A neutral vacant H site in B3 Cs1 H3 in Fm-3m, no. 225 (28-atom cell) was studied in r2SCAN+D3(BJ), where its total spin magnetic moment of the cell equals 1 μB and its maximum spin magnetic moment on a single atom equals 0.377 μB.

A substitutional Pb impurity at the Al site in Al1 Ni4 in C2/m, no. 12 (1 in 6) was studied in PBEsol, where its substitution energy equals 2.5 eV.

Within r²SCAN, ordered Mg0.5Hg0.5S in Cm, no. 8 is found to have a compression modulus of 59 GPa.

Within optB86b-vdW, Co substituting for Li (site 1 of 2) in Li2BeSiTe4 in I-4 (1 in 8) is found to have a total spin magnetic moment of the cell of 1.999 μB and a maximum spin magnetic moment on a single atom of 1.703 μB.

A (001) slab of ordered Cd0.8Hg0.2O in I4/m, no. 87 (9.4 Å film) was studied in r²SCAN (remark: doubtful: the average over energy may be far from the value at the Fermi level itself, and can even change the other way), where its D(E) averaged from about 0.2 eV below to about 0.2 eV above E_F equals 0.274 states/eV per atom.

The (110) surface of Ta2Se3 in P21/m (8.9 Å film) was studied in r²SCAN, where its surface formation energy equals 1.2 J m-2.

A substitutional Bi impurity at the W site in Mo1 Re1 S8 W2 in Imm2, no. 44 (1 in 4) was studied in rVV10, where its substitution energy equals 5.4 eV.

A (100)-oriented film of Ag3 Ba1 In1 (about 8 Å thick, with Au for the outermost Ag) was studied in HSE06, where its work function φ equals 3.5 eV.

Within r²SCAN, Ag2MnAlS4 in I-4 (remark: doubtful: the average over energy may be far from the value at the Fermi level itself, and can even change the other way) is found to have a D(E) averaged from about 0.4 eV below to about 0.4 eV above E_F of 0.331 states/eV per atom.

Hf substituting for Ti in TiNbCo6 in Fm-3m (1 in 4) was studied in PBEsol, where its substitution energy equals 0.2 eV.

Within SevenNet-0 (machine-learned potential), Cd1 Hg1 S3 Zn1 in P21, no. 4 is found to have an average volume per atom of 24 Å^3/atom.

Within WC, a substitutional Lu impurity at the Zr site in Mg1 Nb2 O8 Zr1 in P2, no. 3 (1 in 4) is found to have a total spin magnetic moment of the cell of 0.994 μB and a maximum spin magnetic moment on a single atom of 0.081 μB.